DFT results

Sr2LaCu9 in R-3m / r²SCAN / V/N 17 A^3/atom
Ba2UO2N2 in I4/mmm / r²SCAN / density-of-states mass of conduction electrons 46 mₑ / effective density of states at the conduction band edge at 300 K 7.8e+21 per cm³ / energy distance from the lowest conduction band to the next 0.22 eV / hole effective mass m$_{h}$* 0.49 mₑ / m$_{h}$* (DOS) 1.6 mₑ / hole effective density of states (Nv) at 300 K 5e+19 per cm³
holmium(III) telluride in Fddd / r2SCAN+rVV10 / E$_{f}$ -1.7 eV/atom
RhBaKO$_{3}$ in C2/m / r²SCAN / calculated energy gap 0.5 eV